Computed values

Task: estimate the r2SCAN+rVV10 result for SiMe3(NEt2) adsorbed on bare Ru(0001) (not dissociated, surface concentration 0.99E14 cm-2).
Answer: adsorbate net charge from Bader analysis 0.02 e and work function shift upon adsorption -1.72 eV